Calculated properties

Calculations on Ba2Pt2Ga2SnPbGe2 (C2) with LDA (remark: doubtful: it includes the strain energy of another functional's geometry) yield an energy of mixing from BaPtGaSnGe and BaPtGaPbGe in the Aem2 structure of 2.182 meV/atom.